Computed values

At the r²SCAN level, Br_Se (4-fold site) in wilkmanite (Ni3Se4) (1 in 16) shows a substitution energy of 0.2 eV.